Within r2SCAN+rVV10, a Zr atom (bonded to 4 N) of intact adsorbed Zr(NEtMe)4 on adsorbate-free Mo (110) facet (coverage 0.65 per nm²) is found to have a shortest bond length Zr-N of 2.11 Å, a longest bond length Zr-N of 2.23 Å and a height above the adsorbate-free surface's top heavy atom of 2.7 Å.